According to r2SCAN meta-GGA, ZrRhIrAl (space group F-43m) has an interband ε2 (3 eV) of 12 and an interband ε2 (5 eV) of 15.

At the r2SCAN meta-GGA level, K2BaZn3F12 (space group R-3m) shows a site moments (Zn) of 0.22 μB.